Computed values

1. hydrogen-terminated Si(001)-2×1 surface with SB steps in the non-rebonded configuration, reaction Si3H8(g) + H* → SiH3* + Si2H6(g) (exchange with a surface group; the molecule's Si atom gives one of its own H atoms to the leaving group, and takes the surface's) at a surface Si atom at a step's edge, 4.73 nm² surface cell: transition-state theory on r²SCAN+rVV10 (remark: not checked against measurements) log10 of the rate coefficient in s⁻¹ for crossing the barrier out of the adsorbed state at 800 °C 4.8
2. fourth transition state in the aqueous cleavage of the Si-N bond of SiF3-N(SiH3)2 (a cluster model of silicon nitride) by water (helped by NH3), 3 further explicit waters, etchant at 1 mol/L, associative path; at this point: Si-N breaks and H transfer: ωB97M-V/SMD//B3LYP-D4 Wiberg bond order between the central Si and the leaving N 0.38, IAO partial charge of the central Si 1.97 e, IAO partial charge of the leaving nitrogen atom -1.11 e
3. θ-Al2O3 (space group C2/m), vacancy of Al, charge +2, spin 3/2, on the Al site with 4 O at a mean 1.77 Å, about C1 symmetry, nucleus: O with 2 Al at 1.90 Å, with the most spin: r²SCAN on HSE06 geometries (remark: a lower, rearranged state exists; the state is in doubt; the ground state is unsure) e²qQ/h for ¹⁷O -15.1 MHz, net spin within the atom's Voronoi cell 0.883 electrons
4. isolated Cu⁰–In⁰ atom pair, lowest state found, E(AB) − E(A) − E(B): scalar-relativistic ωB97M-V (remark: not checked against measurements) potential energy of interaction with the atoms 1.3 Å apart 40.42 eV, potential energy of interaction with the atoms 1.4 Å apart 25.51 eV, potential energy of interaction with the atoms 1.5 Å apart 16.02 eV, potential energy of interaction with the atoms 1.6 Å apart 9.658 eV, potential energy of interaction with the atoms 1.8 Å apart 2.756 eV, potential energy of interaction with the atoms 2 Å apart -0.234 eV
5. Al3Ti (space group I4/mmm), free-standing 1.14 nm thick (112) film, D022 structure, 5 atomic layers: DFT (r2SCAN) (remark: not checked against measurements; magnetic here, unlike the bulk, perhaps spuriously) formation energy per atom relative to the parent bulk crystal at 0 K 0.278 eV atom⁻¹, (E − E_bulk)/A at 0 K (A the nominal surface area) 1.63 J/m^2
6. amorphous 2:1:1 indium-gallium-zinc oxide, Ga atom (bonded to 5 O; 2.77 Å from the defect) at an O vacancy holding two H (charge 0; as two H on metals; the missing O was bonded to 2 Ga and 1 Zn; nearest metals Ga at 1.9 Å, Zn at 1.9 Å, Ga at 2.2 Å, Ga at 2.8 Å and In at 3.6 Å): DFT (r2SCAN) (remark: not checked against measurements; a learned potential made the glass; includes a lasting rearrangement of the glass; with the core hole its sign may differ) Ga 1s XPS binding energy shift (initial-state approximation) referenced to the mean of all Ga sites in the defect-free film 0.07 eV, initial-state Ga 1s core-level binding energy shift relative to the same atom in the defect-free structure -0.07 eV
7. bare Cu(100), ordered monolayer of the phosphonic acid C12H27O3P (R-PO(OH)2 → RPO3* + H2, R = dodecyl), 3.94 molecules per nm², 1 per cell: r²SCAN+rVV10 on rev-vdW-DF2 geometries (remark: not checked against measurements) reaction energy per molecule relative to the uncoated surface and gas-phase molecules (negative = favorable) -2.61 eV, bare-substrate work function 4.66 eV
8. amorphous SiO2 with 4.1 OH per nm², reaction O-H* + Ru(dmpd)2 → O-Ru(dmpd)* + Hdmpd (Ru(dmpd)2 = bis(2,4-dimethylpentadienyl)ruthenium) at a full inhibitor layer of acetic acid (bound by AcOH + OH* → C2H3O2* + H2O; 3.4 per nm²), less one molecule per cell,, 1.45 nm² cell: optB88-vdW//r²SCAN+rVV10 (remark: not checked against measurements; one patch of a glass that a learned potential made; the separated products may be too high; the slab has a lower form) ΔE, separated reactants → separated products 0.37 eV
9. clean W(110) surface, reaction Ru(acac)2(CO)2 → C12H13O6Ru* + H* (by C-H scission; Ru(acac)2(CO)2 = bis(acetylacetonato)dicarbonylruthenium), 1.48 nm² supercell: rev-vdW-DF2//r²SCAN+rVV10 (remark: r2SCAN+rVV10 missed its lab check on barriers; a lower path may exist; crowded by its periodic images; the adsorbed molecule has a nearly broken bond) activation barrier from the adsorbed state 1.52 eV
10. amorphous HfO2 surface with an OH density of 6.7 nm⁻², reaction O-H* + PH3 → O-PH2* + H2, 1.19 nm² supercell, gas pressure 10 Pa: transition-state theory on ωB97M-V//r²SCAN+rVV10 (remark: r2SCAN+rVV10 missed its lab check on sticking probabilities; a lower path may exist; one patch of a glass that a learned potential made; with estimated vibrations) log10 of the net rate per site in s⁻¹ at 150 °C, for this reaction in the absence of competing ones -23.4, log10 of the net rate per site in s⁻¹ at 250 °C, for this reaction in the absence of competing ones -18.8, log10 of the net rate per site in s⁻¹ at 350 °C, for this reaction in the absence of competing ones -15.6, log10 of the net rate per site in s⁻¹ at 450 °C, for this reaction in the absence of competing ones -13.3
11. single F-for-O substitution in an amorphous InGaZnO4 model obtained by cooling at 3 K ps⁻¹, O site, original bond lengths Zn–O 2.02 Å, In–O 2.07 Å, Zn–O 2.10 Å, In–O 2.12 Å: DD-PBE0 (remark: a learned potential made the glass; not checked against measurements; one site in one model) reaction energy E_r for occupying the vacant O site from ½F2 (charge state going from 0 to +1, electron chemical potential at the CBM, negative if downhill) -3.68 eV, reaction energy E_r for occupying the vacant O site from ½F2 (charge state going from +2 to +1, electron chemical potential at the CBM, negative if downhill) -4.90 eV
12. clean Ru(0001) surface, N atom (in C6H18N3Sn; bonded to 2 C and Sn, and to Ru of the surface; one of 2 alike) of reacted Sn(NMe2)4 (split into C6H18N3Sn (on Ru) and C2H6N (on Ru)), adsorbed at an areal density of 0.99/nm²: RPBE ΔSCF on r²SCAN+rVV10 geometries (remark: not checked against measurements; other products may be lower) Fermi-referenced nitrogen 1s binding energy plus the adsorbate-free surface's work function, minus the 1s binding energy of nitrogen bonded to 2 C and Sn in gaseous Sn(NMe2)4 -0.04 eV
13. the aqueous cleavage of the Si-O bond of SiF3-OSi(OH)F2 (a cluster model of SiO2) by F⁻, 3 further explicit waters, etchant at 1 mol/L, associative path: ωB97M-V/C-PCM//B3LYP-D4 (remark: this method missed its lab check; in ωB97M-V/SMD it lies below a neighboring minimum, so is no barrier from that side) free energy of the H-transfer transition state TS3 relative to the isolated reactants at 25 °C -21.1 kJ/mol
14. single Ni adatom on unpassivated Ti-terminated TiN(111): rev-vdW-DF2 (remark: the program warned about an electronic state) nearest-neighbor Ti distance at the saddle point of the minimum-barrier hop 2.33 angstrom, height above the topmost atom of the clean surface at the saddle point of the lowest-barrier hop 1.77 angstrom, q_Bader at the saddle point of the easiest hop -0.81 e, absolute Hirshfeld spin moment of the adatom at the saddle point of the easiest hop 0.28 Bohr magnetons
15. alpha-SnO (space group P4/nmm), P on O's site: DD-RSH-CAM + a hydrogenic model with r²SCAN's band mass (remark: an unsure finite-size correction; the host's gap may be too wide; this method missed its lab check) (0/-) CTL above the VBM 0.11 eV, (0/-) CTL below the CBM 0.39 eV
16. gaseous InF2(OH), name: difluoro(hydroxo)indium: binary-encounter-Bethe (BEB) theory on Hartree-Fock orbitals with an ωB97M-V threshold (remark: not checked against measurements) peak electron-impact total ionization cross section (TICS) 7.11 Å², electron kinetic energy at the ionisation cross-section peak (E_peak) 114 eV
17. AlSb (space group F-43m), interstitial Si: hybrid DFT (HSE06) (remark: a lower state may be missing; a charge may not be stable; this method missed its lab check on levels) E_ZPL (hole capture, initial charge 0) 0.95 eV, relaxation energy for hole capture in charge state 0 0.29 eV, mean phonon energy ħω for hole capture at q = 0 25 meV, S (Huang–Rhys, lower bound) for h⁺ capture at q = 0 11.5, classical barrier for nonradiative hole capture in charge state 0 0.38 eV, peak photon energy emitted if hole capture by the 0 charge state is radiative 0.66 eV
18. reaction AgCl(C2H4)(g) + e⁻ → AgCl⁺(g) + C2H4(g) + 2e⁻: PBE0-D3(BJ)//ωB97X-D3(BJ) (remark: not checked against measurements) thermochemical threshold E_th(0 K) 11.06 eV
19. amorphous indium gallium oxide with an atomic In:Ga ratio of 1:5, O vacancy holding one H (charge 0; as H on metal; the missing O was bonded to 3 Ga; nearest metals Ga at 1.9 Å, Ga at 1.9 Å, Ga at 2.0 Å, Ga at 3.1 Å and Ga at 3.6 Å): hybrid DFT (HSE06) (remark: not checked against measurements; a learned potential made the glass) energy relative to the average of the states with one more and one fewer electron (positive means this form is never stable) 0.74 eV
20. gas-phase reaction Ir(Me-amd)(chd) + H2 → IrH(chd) + HMe-amd, Me-amd: N,N'-dimethylacetamidinato, chd: 1,3-cyclohexadiene: CCSD(T)//PBE0-D3(BJ) (remark: not checked against measurements; the saddle lies below the separated products; oxidative addition wasn't searched) ΔH‡ (298 K), one step, relative to separated reactants 63.6 kJ/mol
21. a single Al adatom on Al(111) with Zn in a quarter of its top layer: transition-state theory on RPBE with r²SCAN+rVV10's prefactor (remark: not checked against measurements; a lower route may have been missed; the added element's arrangement is assumed; only a scale, as the barrier is under 3 kT) rate constant k_hop(400 °C) per path, easiest direction 2.2e+11 s⁻¹
22. shorted MIM structure with TiC(001) plates and a (001)-oriented P4mm KNbO3 insulator, 16 cation planes thick, ending in NbO2 below and KO above, rock-salt TiC strained to fit the film, abrupt single-domain model: RPBE on r²SCAN+rVV10 geometries (remark: not checked against measurements; the electrode is strained by up to 8.1%; sensitive to the k-mesh; carriers spilled into the film in r2SCAN+rVV10, so barriers and fields reflect a pinned band edge, not the interface; such voltages were far off in lab checks, mostly with the wrong sign) built-in voltage (Φ_Bn,top − Φ_Bn,bottom)/q at D = 0 0.15 V
23. formation of gas-phase In2I6 from crystalline In2I6, molecular solid, P21/c, 2 f.u. per primitive cell, assumed isostructural with the gallium analogue: r²SCAN+rVV10//rev-vdW-DF2 (remark: the same calculation in rev-vdW-DF2 missed its lab check on differences between like compounds; the real compound may be bridged, and far less volatile) electronic sublimation energy (no vibrational corrections) 125.3 kJ/mol, ΔH_sub(298 K) 120.3 kJ/mol
24. reaction [Ga(H2O)6]³⁺ + CH3S⁻ ⇌ [Ga(CH3S)(H2O)5]²⁺ + H2O in aqueous solution, ligand, in any protonation state: methanethiolate: PBE0-D3(BJ)/SMD//B3LYP-D4 with no outer waters (remark: the same calculation in ωB97M-V/SMD missed its lab check; the method's mean absolute error on like measurements is 8.8 log units) log K for binding at 25 °C 23.1
25. RuAl (ruthenium monoaluminide) (space group Pm-3m), tensile loading in the [221] direction, uniaxial stress state: DFT (r2SCAN) (remark: not checked against measurements; run without spin, though a magnetic state lies lower at the highest stress; approximate; only a few wavevectors were tested) critical true stress σ_c (phonon instability occurs first) 25.3 GPa, tensile ε_eng at instability onset 13.7 %
26. Al2RhLi (space group Fm-3m), Fuchs–Sondheimer p = 0, no grain-boundary scattering, averaged over orientations: RPBE + a Boltzmann size-effect model (remark: not checked against measurements; its bulk resistivity comes from a calculation that missed its lab check) electrical resistivity as a 5 nm thin film at 295 K 17.4 μΩ cm, electrical resistivity as a 10 nm thin film at 295 K 13.4 μΩ cm, electrical resistivity as a 20 nm thin film at 295 K 11.2 μΩ cm, electrical resistivity as a 50 nm thin film at 295 K 9.98 μΩ cm
27. GaN(10-10) with adsorbed NH2 (one per top Ga) and H (one per top N), reaction N-GaMe2* + H → N-GaMe(CH2)* + H2 (hydrogen abstraction by a radical; following N-H* + GaMe3 → N-GaMe2* + CH4; the grafted Ga is bonded to one N and one NH2 of the surface), 0.99 nm² surface cell: r²SCAN+rVV10 transition-state Bader charge of the reacting C atom -0.50 e
28. 4H-carborundum, C self-interstitial (C(i)), 4H polytype, charge +1, spin 1/2, about C1 symmetry, nucleus: Si with 4 C at 1.83 to 1.87 Å, 1.83 Å from the atom with the most spin: hybrid DFT (HSE06) (remark: the isotropic part lacks core polarization) ²⁹Si A-tensor principal component of least magnitude -14.4 MHz, middle principal silicon-29 HFC value by magnitude -14.8 MHz, ²⁹Si principal hyperfine coupling constant of largest magnitude -21.8 MHz
29. Ti-doped m-Hf0.5Zr0.5O2 (P21/c), 6.25 cat% Ti, Hf15Zr15Ti2O64 SQS supercell, one configuration, matched to the polar phase's (111) plane at +3% biaxial strain, own lowest-energy orientation: HSE06 on r²SCAN+rVV10 geometries (remark: not checked against measurements) calculated electronic band gap (counting any defect levels) 4.81 eV
30. the reaction cyclo[CH(O)CHCHCHCHCH]* → cyclo[CCHCH(O)CHCHCH]* + H* on Ir(211): r²SCAN+rVV10//rev-vdW-DF2 (remark: the same calculation in rev-vdW-DF2 missed its lab check) forward activation barrier from the adsorbed reactant 0.83 eV
31. gaseous Cu(PH3), name: (phosphine)copper: ωB97M-V//ωB97X-D3(BJ) proportion of Cu 4s character in the extra electron's orbital at the fragmented anion geometry 97 %, r_rms of the excess-electron orbital (fragmented anion) 2.3 angstrom
32. amorphous In-Ga-Zn oxide (In:Ga:Zn = 1:3:2), O atom (neighbours Ga at 1.88 Å (which has 5 O), Ga at 2.01 Å (5 O), Ga at 2.03 Å (5 O), Zn at 2.18 Å (5 O)), defect-free, quenched sample 7: LAK ΔSCF on r²SCAN geometries (remark: not checked against measurements; a learned potential made the glass) O 1s core-level shift (CLS) from the mean O binding energy in the pristine film -0.14 eV